Computed values

With r2SCAN+rVV10, we obtain for (Si, C)-codoped AlN in the layered hexagonal structure (buckling fixed at zero, 8.33% cation and 8.33% anion substitution, respectively) (zero external stress, random alloy modelled by one Al44Si4C4N44 SQS) a C effective coordination number of 4.6 and a mean bond length around C of 1.929 angstrom.